DFT results

When a free-standing (111) film of 2 cation layers cut from polar orthorhombic (Pca21) Hf0.5Zr0.5O2 (polar axis c, Hf and Zr in alternate planes, with 4 H2O taken up on each face per 45 Å² cell) is calculated with r2SCAN+rVV10 (remark: not checked against measurements; includes the effect of the field from its faces' net charge), the excess stress per face along the cell's 7.14 Å edge (positive if tensile) is -0.41 N/m, the excess stress per face perpendicular to the cell's 7.14 Å edge (positive if tensile) is 0.25 N/m and the magnitude of the shear excess stress per face along the cell's 7.14 Å edge is 0.30 N/m.